DFT results

According to DFT (PBEsol), BaPbHf2O6 [Fm-3m] has an effective mass of electrons of 0.36 m_0.
At the hybrid DFT (HSE06) level, Mg2PbZnTe4 [Pm] (in the unit cell of Mg2HgZnTe4) shows an effective mass of electrons of 0.23 m_0.
According to HSE06+D3(BJ), C32H22Br2O2 [P-1] has an effective mass of electrons of 2.54 m_0.
According to rVV10, C10H8N2O2S [P-1] (remark: doubtful) has an effective mass of electrons of 4.19 m_0.
According to GLLB-SC, BaGe3Te4 [Pm] ((100)-plane biaxial strain: -0.75%) has an effective mass of electrons of 0.29 m_0.
According to HSE06+D3(BJ), CCl2F3I [Cmce] (uniaxially strained by -1.2% along [001]) (remark: doubtful) has an effective mass of electrons of 3.68 m_0.
At the DFT (r2SCAN) level, zirconium germanate [I41/a] shows an effective mass of electrons of 1.00 m_0.
According to HSE06+D3, IBr3 [P-1] (at 4 GPa) (remark: doubtful) has an effective mass of electrons of 0.26 m_0.
According to DFT (PBEsol), Ca2TiO4 [P4122] has an effective mass of electrons of 1.31 m_0.
According to r²SCAN+D3(BJ), C4H12Cl2PtS2 [P21/c] (under 1 GPa pressure) (remark: doubtful) has an effective mass of electrons of 1.40 m_0.
According to SOGGA, NaFeO3 [R-3] has an effective mass of electrons of 4.04 m_0.
According to MS0, LiAlSiS4 [I-4] has an effective mass of electrons of 0.51 m_0.